Computed values

Crystal & Case & Method & Remark & Ga 2p chemical shift in binding energy, referenced to the average of all Ga sites in the defect-free film [eV] \\
\hline
amorphous In-Ga oxide (In:Ga = 1:5) & Ga atom (neighbours O at 1.87, 1.92, 1.98 and 2.00 Å; H at 1.68 Å; nearest metal Ga at 2.95 Å; 1.68 Å from the defect) at an O vacancy holding two H (charge 0; as two H on metals; the missing O was bonded to 1 In and 3 Ga; nearest metals Ga at 2.1 Å, Ga at 2.1 Å, In at 2.3 Å, Ga at 2.8 Å and In at 3.5 Å) & LAK ΔSCF on r2SCAN geometries & not checked against measurements; a learned potential made the glass & -0.34 \\